HSE06@PBE gives HgZn3Se2Te2 (space group Pmm2) (+1% biaxial strain in the (001) plane, other dimensions held) a calculated lowest direct band-gap energy E_dir of 1.043 eV. PBEsol predicts that orthorhombic ordered InP0.5As0.5 (space group Pmn2_1) has a bulk modulus B of 60 GPa. PBE gives tetragonal TaTiBa2O6 (space group P4/mmm) (remark: doubtful: it includes the strain energy of another functional's geometry) a ΔE_f of -3.0 eV/atom. PBE gives rhombohedral GaIn2BiO6 (space group R3) an average electron effective mass of 0.58 m_e. optB88-vdW predicts that cubic BiI (space group F-43m) has a mean density of states in a window of roughly ±0.2 eV centred on E_F of 1.210 states/eV per atom and a Fermi-surface average of v_F of 3.536 10⁵ m/s. r2SCAN+rVV10 predicts that tetragonal Sn2PbBaO6 (space group P4/mmm) has an average electron effective mass of 0.25 m_e. PBE predicts that CuGaAsCl (space group I212121) (remark: doubtful: the gap is so narrow that the bands may be inverted) has a reciprocal of the direction-averaged inverse hole effective mass of 0.511 m_e. r2SCAN+rVV10 predicts that monoclinic Al4Ga3P2As5 (space group Cm) ((010) in-plane biaxial strain of -3%) has a calculated lowest direct band-gap energy E_dir of 1.543 eV. LAK gives monoclinic ordered Hf0.5Ti0.5NbN2 (space group P2/m) ((001) in-plane biaxial strain of +1.5%) a volume of 11 Å3/atom. GLLB-SC predicts that PbCd5S2Se4 (space group Cm) (+1.5% uniaxial strain along [010], other dimensions held) (remark: doubtful) has a reciprocal of the direction-averaged inverse hole effective mass of 1.089 m_e. GFN1-xTB (tight binding) predicts that MoPtS4 (space group P-3m1) (+2% uniaxial strain along [0001]) has a mean density of states in a window of roughly ±0.4 eV centred on E_F of 0.380 states/eV per atom. PBEsol predicts that a nanosheet of WTe2 (biaxial strain ε_∥ = -1.5%) has a nearest-neighbor distance averaged over all atoms of 2.719 Å, a geometric thickness (center to center of the outermost atoms) of 4.194 Å, a shortest bond length from W to its first coordination sphere of 2.689 Å and a maximum first-shell bond length around tungsten of 2.787 Å. PBE+U gives monoclinic Nb2Cr2Mg2O9 (space group C2) a total magnetic moment per atom of 0.5 μB/atom. PBEsol gives orthorhombic MnCdGeO4 (space group Imma) ((001) in-plane biaxial strain of +1.2%) a calculated lowest direct band-gap energy E_dir of 0.268 eV. revTPSS gives a nanosheet of ordered W0.5Mo0.5SSe (biaxial strain ε_∥ = +1.5%) an IP of 5.6 eV. EAM (force field) gives AuCuAl4 (space group I422) a volume of 17 Å3/atom.